Calculated properties

[r2SCAN+rVV10] clean Si(111)-2×2 with adatoms, band of the symmetric Ge-H stretch of GeH3 bonded to Si (one mode per cell) at the reacting site after the step GeH4(g) → GeH3* + H* (at an adatom and the nearest rest atom (bare Si and bare Si)), 1.5 nm² cell (remark: the product may have lower forms): harmonic vibrational frequency = 2123 cm-1, anharmonic wavenumber estimated from a Morse potential = 2045 cm-1, harmonic frequency ω of the deuterated analog (D for H) = 1505 cm-1
[rev-vdW-DF2] (0001)-oriented β-Si3N4 with 6.0 NH2 and 6.0 NH surface species per nm², band of the scissor of NH2 bonded to Hf and Si (the lower in wavenumber of 2 such; 2 modes per cell) at the reacting site after the step N-H* + Hf(OMe)4 → N-Hf(OMe)3* + MeOH, computational cell 1.5 nm² in area (remark: such values missed their lab check in r2SCAN+rVV10; the product may have lower forms): intensity-weighted mean harmonic frequency = 1502 cm-1
[r2SCAN+rVV10] α-cristobalite SiO2(101) surface with 4.9 single silanol groups per nm², band of the antisymmetric Si-H stretch of SiH3 bonded to O (one mode per cell) at the reacting site after the step Hf-O-H* + SiH3(NiPr2) → Hf-O-SiH3* + HNiPr2 (earlier: HfCl4 binds at O-H and loses Cl as HCl, then H2O replaces the grafted group's Cl with OH, releasing HCl (three times)), computational cell 1.6 nm² in area (remark: such values missed their lab check in r2SCAN+rVV10; the product may have lower forms): harmonic vibrational frequency = 2215 cm-1, anharmonic wavenumber estimated from a Morse potential = 2138 cm-1, harmonic frequency ω of the deuterated analog (D for H) = 1601 cm-1
[PBEsol at r2SCAN's lattice] m-hafnium dioxide, S_O–H_i pair, charge +3, at a 3-fold site of O, C1 symmetry, local vibrational mode: the 2nd highest of 2, a bend or wag of H across its bond to O: harmonic frequency = 897 cm-1